First-principles data

With r²SCAN+rVV10, we obtain for the reaction Zr(CH3)2* + 2 F* → Zr vacancy + ZrF2(CH3)2(g) at a top Zr atom (originally bonded to 6 F; already out on the surface, 6.4 Å from its lattice site) on fluorinated m-ZrO2(-111), F areal density 18.0 × 10¹⁴ cm⁻² (restructured surface, 1.33 nm² supercell) (remark: not checked against measurements; includes a rearrangement of the surface; the surface has many rebuilt forms, and lower ones may exist; the surface is metastable, as it has a lower form) an etch product desorption energy of 2.26 eV.